Simulation summary

A (11-20)-oriented surface of PdTeSe in P3m1, no. 156 (slab thickness = 9.9 Å) was studied in PBE, where its average nearest-neighbor distance ⟨dNN⟩ equals 2.534 Å, its separation of the film's two opposite outermost atomic planes equals 7.591 Å and its separation of the closest pair of atoms equals 2.470 Å.

A (110)-oriented surface of TiRu2Cu in P4/mmm, no. 123 (slab thickness = 4.3 Å) was studied in PBEsol, where its average nearest-neighbor distance ⟨dNN⟩ equals 2.524 Å, its separation of the film's two opposite outermost atomic planes equals 2.881 Å and its separation of the closest pair of atoms equals 2.517 Å.

Within PBEsol, a (0001)-oriented surface of CoTiO3 in R-3, no. 148 (slab thickness = 13.8 Å) is found to have an average nearest-neighbor distance ⟨dNN⟩ of 1.888 Å, a separation of the film's two opposite outermost atomic planes of 12.10 Å and a separation of the closest pair of atoms of 1.824 Å.

A (100)-oriented surface of SrBiO2I in Cmcm, no. 63 (slab thickness = 8.8 Å) was studied in r2SCAN, where its average nearest-neighbor distance ⟨dNN⟩ equals 2.454 Å, its separation of the film's two opposite outermost atomic planes equals 8.572 Å and its separation of the closest pair of atoms equals 2.071 Å.

Within PBEsol, the (110) surface of In2BrI in Amm2 (9.8 Å film) is found to have an average nearest-neighbor distance ⟨dNN⟩ of 3.036 Å, a separation of the film's two opposite outermost atomic planes of 8.296 Å and a separation of the closest pair of atoms of 2.896 Å.

Within PBE, a (010)-oriented surface of Ta2WCN2 in Amm2, no. 38 (slab thickness = 18.4 Å) is found to have an average nearest-neighbor distance ⟨dNN⟩ of 2.053 Å, a separation of the film's two opposite outermost atomic planes of 17.27 Å and a separation of the closest pair of atoms of 1.967 Å.

Within PBE, a (100)-oriented surface of orthorhombic Co2Si (slab thickness = 4.9 Å) is found to have an average nearest-neighbor distance ⟨dNN⟩ of 2.297 Å, a separation of the film's two opposite outermost atomic planes of 3.990 Å and a separation of the closest pair of atoms of 2.279 Å.

Within PBE, a (11-20)-oriented surface of ZnHgSeTe in R3m, no. 160 (slab thickness = 8.8 Å) is found to have an average nearest-neighbor distance ⟨dNN⟩ of 2.576 Å, a separation of the film's two opposite outermost atomic planes of 7.641 Å and a separation of the closest pair of atoms of 2.453 Å.

Within LDA, a (101)-oriented surface of tetragonal GeO2 (slab thickness = 4.8 Å) is found to have an average nearest-neighbor distance ⟨dNN⟩ of 1.737 Å, a separation of the film's two opposite outermost atomic planes of 4.137 Å and a separation of the closest pair of atoms of 1.730 Å.

Within PBEsol, a (11-20) slab of SrAl2Si2 (slab thickness of about 8 Å, indexed in the ordered cell, Sr atoms nearest the surface replaced with Ca) is found to have an average nearest-neighbor distance ⟨dNN⟩ of 2.591 Å, a thickness excluding van der Waals radii of 6.520 Å and a substituent–host NN distance in the slab of 2.957 Å.

A (110)-oriented surface of TiRuNiAl in P4mm, no. 99 (slab thickness = 8.6 Å) was studied in PBEsol, where its average nearest-neighbor distance ⟨dNN⟩ equals 2.492 Å, its separation of the film's two opposite outermost atomic planes equals 6.598 Å and its separation of the closest pair of atoms equals 2.426 Å.

A (101)-oriented surface of Co2B in I4/mcm, no. 140 (slab thickness = 6.4 Å) was studied in PBEsol, where its average nearest-neighbor distance ⟨dNN⟩ equals 2.031 Å, its separation of the film's two opposite outermost atomic planes equals 5.150 Å and its separation of the closest pair of atoms equals 1.988 Å.